Calculated properties

Formula; System; Theory; Hirshfeld charge on the Sc atom [e]; Least positive Hirshfeld charge on one cyclopentadienyl ligand [e]; Most positive Hirshfeld charge on one cyclopentadienyl ligand [e]; Hirshfeld charge on the sulfanyl ligand [e]; Hirshfeld spin population on the Sc atom; Lowest Hirshfeld spin population on one cyclopentadienyl ligand
gaseous ScCp2(SH)⁺; doublet, cation of: bis(cyclopentadienyl)(sulfanyl)scandium; ωB97X-D3(BJ); 0.47; 0.14; 0.23; 0.16; 0.00; 0.05